At the LC-ωPBE-D3(BJ)/SMD//B3LYP-D4 level, Si-N bond breaking by HF$_{2}$⁻(aq) in SiCN modeled as a Si(NH$_{2}$)$_{3}$-NHCH$_{3}$ cluster (explicit solvation by 3 further H2O, 1 mol dm⁻³ etchant, by an associative mechanism) (remark: this method missed its lab check; the change with temperature is unreliable; ωB97M-V's Si-N barriers are far below those from measured etch rates) shows a log10 of the per-bond transition state theory rate in s⁻¹ at 80 °C in 1 M etchant of 6.6.

At the r2SCAN+rVV10 level, wurtzite Al$_{0.75}$Sc$_{0.25}$N with 50% Ga on the cation sublattice (fully relaxed, single Ga$_{24}$Sc$_{12}$Al$_{12}$N$_{48}$ SQS, single domain) (remark: not checked against measurements) shows a stiffness tensor element c$_{11}$ of 311 GPa, a stiffness tensor element c$_{12}$ of 144 GPa, a stiffness tensor element c$_{13}$ of 123 GPa, a stiffness tensor element c$_{33}$ of 269 GPa and a stiffness tensor element c$_{44}$ of 88 GPa.

At the r2SCAN level, an O atom (bonded to 1 Ga and 2 Zn; 3.70 Å from the defect) at an O vacancy holding one H (charge +1; as H on metal; the missing O was bonded to 2 Ga and 1 Zn; nearest metals Ga at 1.7 Å, Zn at 1.9 Å, Ga at 2.1 Å, Ga at 2.9 Å and In at 3.5 Å) in a-InGaZnO (In:Ga:Zn = 1:3:2) (remark: such values missed their lab check; a learned potential made the glass) shows a ¹⁷O quadrupolar coupling constant C_Q of 4.42 MHz and a quadrupolar asymmetry of 0.62.

At the r2SCAN+rVV10 level, perovskite SrTiO3 with 1 Mg for Ti and 1 W for Ti in 4 formula units (lowest arrangement found, stress-free, space group P-1) (remark: not checked against measurements; its symmetry isn't settled) shows an effective coordination number (ECN) of titanium of 5.9, a Δr$_{max}$(Ti) from the ideal site of 0.00 angstrom, an average bond length at the Mg sites of 2.057 angstrom, a minimum first-shell bond length R$_{min}$ of Mg of 2.050 angstrom, an effective coordination number (ECN) of magnesium of 6 and a Δr$_{max}$(Mg) from the ideal site of 0.00 angstrom.

According to r2SCAN+rVV10, Mo(C$_{6}$H$_{6}$)$_{2}$ on trimethylsilylated α-cristobalite SiO$_{2}$(101) (2.4 OSiMe3 and 2.4 OH per nm²) (associative (non-dissociative) adsorption at 0.61 nm⁻²) (remark: one of several forms of this termination) has a net Bader charge of the adsorbate of 0.01 e and a change in vacuum level on adsorption of -0.09 eV.

At the r2SCAN level, a Ta atom (bonded to 6 N at 2.20 to 2.28 Å; 4.4 Å into the electrode from the electrode's outer plane) in a stack of TaN(001)/a-HfO$_{2}$/TaN(001) stack with 4.8 extra O atoms per nm² (remark: one small model of the interface; the stack has a lower, rebuilt form) shows a ground-state QTAIM charge of Ta of 1.80 e.

According to a collision-limit estimate on CCSD(T)//PBE0-D3(BJ), the gas-phase reaction Nb(O)Me3 → Nb(O)Me2 + Me (remark: not checked against measurements; a structure keeps a stray imaginary mode) has a log10 of the upper-bound first-order rate constant (s⁻¹) in the high-pressure limit at 200 °C of -15.5, a log10 of the upper-bound first-order rate constant (s⁻¹) in the high-pressure limit at 300 °C of -9.7 and a log10 of the upper-bound first-order rate constant (s⁻¹) in the high-pressure limit at 400 °C of -5.5.

According to RPBE on r2SCAN+rVV10 geometries, one Y adatom on free-standing monolayer 1H-MoS$_{2}$ with three vacant S columns around one ring (remark: not checked against measurements; leaving the opening costs more) has a trans-sheet penetration energy barrier measured from the as-landed position of 3.44 eV.

At the rev-vdW-DF2 level, the elementary step MoOBr$_{2}$* → MoBr$_{2}$* + O* on Si-terminated MoSi$_{2}$(10$\bar{1}$1) (hexagonal phase) (remark: this method puts whole depositions too far uphill) shows a reaction energy relative to isolated adsorbed species, without coadsorbate interactions of 0.30 eV.

At the HSE06 ΔSCF on r2SCAN+rVV10 geometries level, an O atom (in CH3O; bonded to C, and to Hf of the surface; accepting an H bond from O) of reacted MeOH (split into CH3O (on Hf) and H (on O)) on clean monoclinic HfO$_{2}$(001) slab (coverage = 0.95/nm2) (remark: not checked against measurements; the surface is metastable, as it has a lower form; other products may be lower) shows an O 1s XPS chemical shift referenced to gaseous methanol (O bonded to H and C) of -2.16 eV.

At the HSE06-D3(BJ)//r2SCAN+rVV10 level, the reaction Ge (adatom) + In (top layer) → Ge (top layer) + In (adatom) (an adatom's exchange into the top layer) on clean InN(11$\bar{2}$0) surface (surface cell area 1.40 nm²) (remark: not checked against measurements) shows a reaction barrier of 0.78 eV and an E$_{b}$,rev from an intermediate state of 2.27 eV.

At the PBE0-D3(BJ)//ωB97X-D3(BJ) level, the gas-phase dissociative ionization e⁻ + MnI(CO) → Mn(CO)⁺ + I + 2 e⁻ (remark: not checked against measurements) shows an E$_{th}$ (thermochemical, 0 K) of 9.87 eV.

At the transition-state theory on RPBE with r2SCAN+rVV10's prefactor level, a single Cu adatom at an A step (with a square microfacet), with Ge in every second site of its edge, of Cu(111) (remark: the same calculation in r2SCAN+rVV10 missed its lab check on barriers; the added element's arrangement is assumed) shows a hopping rate per path for step descent at 25 °C of 4.4e+07 s⁻¹, a hopping rate per path for step descent at 100 °C of 3.8e+08 s⁻¹, a hopping rate per path for step descent at 250 °C of 4.5e+09 s⁻¹ and a hopping rate per path for step descent at 400 °C of 1.8e+10 s⁻¹.

At the ωB97M-V//ωB97X-D3(BJ) level, dissociative electron attachment to gas-phase FeS$_{2}$ yielding FeS⁻ + S (remark: not checked against measurements; a ground state's spin is unsure; spin-contaminated) shows an E$_{th}$ (thermochemical, 0 K) of 1.16 eV.

According to r2SCAN+rVV10, a 5-atom Sn cluster on monolayer WSe2 (unreacted with the surface) (remark: this method missed its lab check) has an energy of the heaped or upright form less the flat-lying form of -0.84 eV.

According to DD-RSH-CAM, the In$_\text{Hf}$ defect in hafnium silicate (HfSiO$_{4}$) [I4$_{1}$/amd] (remark: a lower state may be missing; a charge may not be stable; the carriers may be the host's own; this method missed its lab check) has a (+1/0) thermodynamic transition level above the valence band edge of 1.52 eV and a (+1/0) thermodynamic transition level below the conduction band edge of 7.35 eV.

At the r2SCAN+rVV10//rev-vdW-DF2 level, c-[C(C(C)(CH$_{2}$))CCHC(CH$_{2}$)CHCH]* → c-[C(C(C)(CH$_{2}$))CCC(CH$_{2}$)CHCH]* + H* on Ru(10$\bar{1}$5) (remark: not checked against measurements) shows a reaction energy relative to isolated adsorbed species, without coadsorbate interactions of -0.26 eV.

According to r2SCAN ΔSCF, an In atom (with a share of the trapped electrons; neighbours O at 2.23, 2.31, 2.33, 2.33 and 2.41 Å; nearest metal In at 2.94 Å; 1.62 Å from the defect) at an O vacancy (charge 0; the missing O was bonded to 2 In and 1 Ga; nearest metals In at 1.6 Å, In at 1.8 Å, Ga at 2.8 Å, In at 3.2 Å and In at 3.9 Å) in a-InGaZnO (In:Ga:Zn = 4:1:1) (remark: not checked against measurements; a learned potential made the glass; includes a lasting rearrangement of the glass) has an In 3d chemical shift in binding energy, referenced to the average of all In sites in the defect-free film of 0.00 eV.

According to PBE0-D4//rev-vdW-DF2, solid W(C12H18)(CO)3 (C12H18 has SMILES Cc1c(C)c(C)c(C)c(C)c1C) (molecular crystal, space group Pbca, 8 formula units per primitive cell, hypothetical packing copied from the Cr analogue) (remark: the same calculation in rev-vdW-DF2 missed its lab check on differences between like compounds) has an E$_{sub}$ (no ZPE or thermal corrections) of 119.0 kJ/mol, a heat of sublimation at 298 K (approximated as static energy − 2RT) of 114.0 kJ/mol and a dispersion component (D4) of the static energy of sublimation of 109.2 kJ/mol.

At the PBEsol (partly with r2SCAN force constants) + T-matrix and Boltzmann transport level, the Au$_\text{Al}$ defect in aluminum nitride (AlN) (1 × 10^20 defects per cm^3, each with charge +1 and 3 unpaired electrons, no scattering by free carriers, mean over crystal directions) (remark: the same calculation in r2SCAN missed its lab check on dopants that give free carriers; the defect's scattering is probably a little low; leaves out scattering by the defect's spin or reorientation; from a small supercell, whose images affect the defect strongly) shows a lattice thermal conductivity κ$_{L}$ at 200 K of 130 W/m-K, a lattice thermal conductivity κ$_{L}$ at 400 K of 89.9 W/m-K and a lattice thermal conductivity κ$_{L}$ at 600 K of 67.2 W/m-K.

At the scalar-relativistic ωB97M-V level, an isolated system of one neutral sulfur atom and one neutral iron atom (lowest state found, E(AB) − E(A) − E(B)) (remark: not checked against measurements) shows a two-body interaction energy at 0.2 Å separation of 7957.4 eV, a two-body interaction energy at 0.25 Å separation of 5039.1 eV, a two-body interaction energy at 0.3 Å separation of 3293.2 eV, a two-body interaction energy at 0.35 Å separation of 2237.1 eV, a two-body interaction energy at 0.4 Å separation of 1562.0 eV and a two-body interaction energy at 0.45 Å separation of 1118.5 eV.

At the r2SCAN ΔSCF on r2SCAN+rVV10 geometries level, an Al atom (bonded to 3 Br, and to 3 O of the surface) of intact adsorbed AlBr3 on hydroxyl-covered (0001) face of alpha-Al$_{2}$O$_{3}$ bearing 15.3 bridged OH groups per square nanometre (coverage = 0.73/nm2) (remark: its lab check passed, but had no case like this; its calibration, in a metal, may not carry over) shows an Al 2p3/2 core-electron binding energy (CEBE) from the adsorbate-free substrate's vacuum level on a scale anchored to one measured line of 78.78 eV.

According to r2SCAN, Ni-Si divacancy in NiSi [Pnma] (remark: not checked against measurements; a lower path may exist) has a migration volume along c of -4.0 Å^3, a ν* (Vineyard), ∥ c of 450 THz and an absolute value of the imaginary vibrational frequency at the transition state for the jump along the c axis of 2.8 THz.

At the scalar-relativistic r2SCAN level, an isolated system of one neutral helium atom and one neutral germanium atom (lowest electronic state found, unrestricted calculation) shows a net number of unpaired electrons at 0.07 Å of 2, a net number of unpaired electrons at 0.1 Å of 2, a net number of unpaired electrons at 0.125 Å of 2, a net number of unpaired electrons at 0.15 Å of 2, a net number of unpaired electrons at 0.2 Å of 2 and a net number of unpaired electrons at 0.25 Å of 2.

At the r2SCAN level, a substitutional chlorine impurity (Cl_O) in amorphous In-Ga-Zn-O of composition In:Ga:Zn = 1:1:2 (charge +1, as a chloride ion, with Cl bonded to Zn at 2.47 Å, In at 2.53 Å, In at 2.60 Å, Zn at 2.67 Å) (remark: a learned potential made the glass) shows a highest harmonic vibrational frequency of the defect atoms (host fixed) of 247 cm^-1 and a net Bader charge of that chlorine atom of -0.65 e.

According to rev-vdW-DF2, the bond scission of adsorbed CH$_{2}$CN that gives CH$_{2}$* and CN* on the Si-terminated (10$\bar{1}$2) surface of TaSi$_{2}$ (remark: not checked against measurements; the surface itself rearranges) has a reaction energy relative to isolated adsorbed species, without coadsorbate interactions of 0.05 eV.

At the r2SCAN on r2SCAN+rVV10 geometries level, one N2 molecule in P-doped silica glass (PSG, atomic P/Si = 1/8, Si$_{32}$P$_{4}$O$_{74}$ supercell) (at the migration bottleneck of one glass model, inside a ring with 8 Si, 2 P and 10 O members, centred 2.22 Å from the nearest atom before gas insertion, tightest contact 2.73 Å from guest N to host O) (remark: not checked against measurements; the glass is a bond-switching model) shows an activation energy for permeation, from the gas phase to the top of the easiest path through the glass of 1.05 eV and an E$_{a}$ for diffusion (highest transition state on the easiest route through the glass vs. the most stable site) of 1.03 eV.

According to r2SCAN+rVV10, perovskite CaHfO3 ((111) film at 0% biaxial strain, space group P21/c) (remark: not checked against measurements) has an effective coordination number (ECN) of hafnium of 6, a Δr$_{max}$(Hf) from the ideal site of 0.00 angstrom and a Δr$_{max}$(O) from the ideal site of 0.63 angstrom.

According to PBE0-D3(BJ), the gas-phase reaction SiMe(NMe2)3 → SiHMe(NMe2)2 + MeN=CH2 (remark: not checked against measurements) has a ΔH‡_298K for a single step of 323.0 kJ/mol and an entropy change from reactants to transition state at 298 K and 1 bar, one step of -12 J/(mol K).

At the PBE0-D3(BJ)//ωB97X-D3(BJ) level, the gas-phase ion-pair formation e⁻ + Ir(C5Me5)(cod) → Ir(C5Me5)⁻ + cod⁺ + e⁻ (cod: 1,5-cyclooctadiene) (remark: not checked against measurements) shows an E$_{th}$ (thermochemical, 0 K) of 12.77 eV.

According to ωB97M-V/SMD//B3LYP-D4, the aqueous cleavage of the Si-Si bond of Si(SiH3)2(OH)-SiH3 (a cluster model of silicon) by water (helped by H3PO4) (3 further explicit waters, etchant at 1 mol/L, direct path with no adduct) (remark: this method missed its lab check) has a free energy of activation (ΔG‡) measured from the separate reactants for Si-Si bond rupture accompanied by Si-O bond formation and 3 hydrogen transfers at 25 °C of 124.7 kJ/mol and a Gibbs free energy change from the separated reactants to the product complex at 25 °C of -62.7 kJ/mol.

At the transition-state theory on PBE0-D3(BJ) level, the gas-phase reaction Ta(NtBu)H(NEt2)2 → Ta(NtBu)(NEt2) + HNEt2 (remark: not checked against measurements; the saddle lies below the separated products) shows a common logarithm of the unimolecular rate coefficient in the high-pressure limit (s⁻¹), 200 °C of -16.7, a common logarithm of the unimolecular rate coefficient in the high-pressure limit (s⁻¹), 300 °C of -10.3 and a common logarithm of the unimolecular rate coefficient in the high-pressure limit (s⁻¹), 400 °C of -5.8.